1. ScZnAlO4 [#160], biaxially strained by -3% in the ordered crystal's own (0001) plane: HSE03 computed widest band gap in the vicinity of the Fermi level 4.836 eV, computed E_gap (HOMO-LUMO) 4.836 eV
2. delafossite LaCuO2: B3LYP computed widest band gap in the vicinity of the Fermi level 4.448 eV, computed E_gap (HOMO-LUMO) 4.448 eV
3. Sr2ZrSnO6 [I4/m], neutral Sr-on-Zr antisite, 40-atom cell: DFT-PBE computed widest band gap in the vicinity of the Fermi level 3.964 eV, computed E_gap (HOMO-LUMO) 0.000 eV
4. cesium hexafluorotitanate (Cs2TiF6) [#164], oxygen incorporated on the fluorine sublattice (OF), dopant: O, 8.33%: DFT-PBEsol computed widest band gap in the vicinity of the Fermi level 2.727 eV, computed E_gap (HOMO-LUMO) 0.634 eV